Crystal; System; Functional; Remark; Desorption energy of the volatile etch product [eV]
fluorinated wurtzite ZnO(10-10), with 11.9 F per nm²; reaction Zn(CH3)2* → Zn vacancy + Zn(CH3)2(g) at a top Zn atom (originally bonded to 4 F and 1 O), 1.34 nm² cell; ωB97M-V//r2SCAN+rVV10; "not checked against measurements; a state may be metastable; the surface is metastable, as it has a lower form"; 1.04
bare β-Ga2O3(010); reaction GaCl3(NH3)* + 3 H* (on O) → Ga vacancy holding 3 H + GaCl3(NH3)(g) at a top Ga atom (originally bonded to 3 O), 1.37 nm² cell; HSE06-D3(BJ)//r2SCAN+rVV10; "not checked against measurements; a state may be metastable; the surface is metastable, as it has a lower form"; 3.23
alpha-PdCl2(110); reaction Pd(NH3)* + 2 Cl* → Pd vacancy + PdCl2(NH3)(g) at a top Pd atom (originally bonded to 4 Cl), 1.55 nm² supercell; r2SCAN+rVV10; not checked against measurements; 4.06
HfOF2 (amorphous); reaction Hf(hfac)4* → Hf vacancy + Hf(hfac)4(g) at a top Hf atom (originally bonded to 6 F), 1.39 nm² supercell; ωB97M-V//r2SCAN+rVV10; "not checked against measurements; a state may be metastable; crowded by its periodic images; one site of one small amorphous model"; 2.31
fluorinated rutile SnO2(110) slab with 9.3 surface F per nm²; reaction SnCl3* + F* → Sn vacancy + SnFCl3(g) at a top Sn atom (originally bonded to 5 O and 1 F), 1.29 nm² supercell; HSE06-D3(BJ)//r2SCAN+rVV10; "not checked against measurements; a state may be metastable; sensitive to the slab's thickness"; 2.62
CaF2 (111); reaction Ca(CH3)* + F* → Ca vacancy + CaF(CH3)(g) at a top Ca atom (originally bonded to 7 F), 1.52 nm² supercell; rev-vdW-DF2//r2SCAN+rVV10; not checked against measurements; 5.47
CuCl2 (001); reaction Cu(CO)2* + 2 Cl* → Cu vacancy + CuCl2(CO)2(g) at a top Cu atom (originally bonded to 4 Cl), 1.67 nm² supercell; RPBE//r2SCAN+rVV10; "not checked against measurements; a lower magnetic state may exist; an electron also moves, which the equation doesn't show; its electronic state is in doubt"; 0.42
β-ZrF4(-111); reaction Zr(PMe3)* + 4 F* → Zr vacancy + ZrF4(PMe3)(g) at a top Zr atom (originally bonded to 6 F), 1.80 nm² cell; RPBE//r2SCAN+rVV10; "not checked against measurements; a state may be metastable"; 0.24